DFT results

A neutral He interstitial in ScHfIrCo [F-43m] (32-atom cell, from the pure elements) was studied in r²SCAN, where its energy of formation equals 4.08 eV. A neutral missing indium atom (site 1 of 5) in monoclinic In5AlAs6 [#5] (36-atom cell, from the pure elements) was studied in PET-OMat-S+D3(BJ) (machine-learned potential), where its energy of formation equals 3.07 eV.